Simulation summary

Y6PtSe2S3 (No. 12) | r²SCAN | DOS at EF 0.46 per eV per atom